Simulation summary

RuCo₂NiSi₈ (ruthenium cobalt nickel silicide) in Cm (+1% uniaxial strain parallel to [001]) was studied in PET-OMat-S (machine-learned potential), where its E_strain equals -4.654 meV atom⁻¹ and its applied uniaxial stress (σ > 0 for tension) equals -2.404 GPa.
the Cu-Rh-Al compound CuRhAl₂ in P4/mmm was studied in LDA, where its E_f equals -0.7 eV atom⁻¹.